Task: estimate the r2SCAN on HSE06 geometries result for Cl on Si's site in diamond cubic Si [Fd-3m] (charge +2, spin 1/2, about C2v symmetry, nucleus: Si with 4 Si at 2.35 to 2.36 Å, 5.68 Å from the atom with the most spin, mean of 4 alike).
Answer: spin-up minus spin-down electron count in the atom's Voronoi cell 0.010 electrons

Task: estimate the r2SCAN on HSE06 geometries result for the N-C pair (Nᵢ–Cᵢ) in 4H-silicon carbide (4H polytype, charge 0, spin 1/2, about C1 symmetry, nucleus: C with 2 C at 1.43 to 1.50 Å and 1 Si at 1.72 Å, part of the defect and with the most spin) (remark: this charge is never the stable one).
Answer: spin-up minus spin-down electron count in the atom's Voronoi cell 0.508 electrons

Task: estimate the DD-PBE0 on HSE06 geometries result for substitutional Y on the Hf site in m-hafnium oxide (charge 0, spin 1/2, about C1 symmetry, nucleus: Hf with 7 O at 2.04 to 2.22 Å, 2.14 Å from the atom with the most spin, mean of 2 alike) (remark: a lower, rearranged state exists).
Answer: spin-up minus spin-down electron count in the atom's Voronoi cell -0.014 electrons